Computed values

clean Al(111), C atom (in C2H6Al; bonded to 3 H and Al; one of 2 alike) of the adsorbed product of the step AlHMe2 → AlMe2* + H*, surface coverage 0.91 nm⁻² | r2SCAN on r2SCAN+rVV10 geometries (remark: the product may have lower forms) | ground-state QTAIM charge of C: -0.72 e | final-state Bader charge of C, including the core-hole charge: -1.36 e | number of electrons gained by the adsorbate on core-hole formation from Bader analysis, which overestimates the charge transfer: 0.80 | range of initial-state C 1s core-level shifts among like atoms (max − min): 0.05 eV
Zr(NEtMe)4 adsorbed on bare Pd(111), coverage 0.61 per nm², intact | vdW-DF2 (remark: the same calculation in r2SCAN+rVV10 missed its lab check) | adsorption energy E_ads (negative = exothermic): -1.94 eV
beta-gallium oxide, K_Ga, charge -1, spin 1/2, on the Ga site with 6 O at a mean 2.00 Å, about C1 symmetry, nucleus: O with 2 Ga at 1.91 to 2.08 Å and 1 K at 2.35 Å, with the most spin | r2SCAN on HSE06 geometries (remark: this charge is never the stable one; in a test radical the isotropic part was over 25% off the all-electron value) | isotropic hyperfine interaction with the oxygen-17 nucleus: -104 MHz | uniaxial hyperfine constant b of the oxygen-17 nucleus (A∥ = a + 2b): -114 MHz
bilayer of H-WSTe (Te-W-S from the bottom) on H-WSTe (S-W-Te from the bottom) in AbA AcA stacking, sites labeled bottom to top, uppercase for anions and lowercase for cations | optB86b-vdW (remark: not checked against measurements; sensitive to the choice of valence shells) | total energy referenced to the AbA BaB-stacked structure: 85.63 meV per unit cell | interlayer gap Δz between the interfacial atomic planes: 4.136 Å